DFT results

Task: estimate the MS2 result for indium oxide (C2/m).
Answer: electron band mass 0.13 m0
In the lab, In2O3 (Ia-3) shows an electron mass of 0.3 m_e (density-of-states).

Q: What does TASK give for CdKS₄SiTl (I222)?
A: The electron band mass is 0.75 m0.

Q: What does HSE06 hybrid DFT give for Br₃Zn (C2) (remark: doubtful)?
A: The electron band mass is 3.59 m0.

Q: What does GGA-PBEsol give for CaCl₆Si (R3̄)?
A: The electron band mass is 1.98 m0.

Q: What does GGA-PBEsol give for AuO₆ScSr₂ (Fm3̄m) (external pressure of 9 GPa) (remark: doubtful)?
A: The electron band mass is 0.50 m0.

Task: estimate the r2SCAN meta-GGA result for monoclinic Cu₂S₃Si (external pressure of 5 GPa) (remark: doubtful).
Answer: electron band mass 0.50 m0

Q: What does HSE06+D3(BJ) give for C5H4N2O3S2 (P-1) (-1.2% biaxial strain in the (001) plane)?
A: The electron band mass is 2.22 m0.

Task: estimate the DFT-LDA result for YSc2In3N6 (Cm).
Answer: electron band mass 0.15 m0

Task: estimate the r2SCAN meta-GGA result for CsGeLi₂O₄Rb (P1̄) (with the lattice vectors of CsRbLi₂SiO₄).
Answer: electron band mass 0.43 m0

Q: What does mBJ give for ordered Sn₀.₂₅Ge₀.₅Si₀.₂₅O₂ (Cmmm) (-0.8% [010] uniaxial strain)?
A: The electron band mass is 0.33 m0.

Q: What does HSE06 hybrid DFT give for ordered Zr₀.₅Ti₀.₅GeO₄ (I4̄) ((001) in-plane biaxial strain of +2.4%, no out-of-plane cell relaxation) (remark: doubtful)?
A: The electron band mass is 9.31 m0.

Q: What does r2SCAN meta-GGA give for ordered ZnSe₀.₁S₀.₁Te₀.₈ (C222)?
A: The electron band mass is 0.13 m0.

Q: What does r2SCAN meta-GGA give for beta-Ge3N4 (P63/m) (+1% biaxial strain in the (11-20) plane)?
A: The electron band mass is 0.25 m0.

Q: What does HSE06 hybrid DFT give for NaAs3O4I2 (Amm2) (at 2 GPa)?
A: The electron band mass is 0.32 m0.

Q: What does mTASK give for Br₄CdNa₂ (Cmmm) (-2.25% [001] uniaxial strain)?
A: The electron band mass is 0.72 m0.

Task: estimate the mBJ result for BiO₆Pb₂Sc (R3̄) (+0.75% [0001] uniaxial strain).
Answer: electron band mass 0.56 m0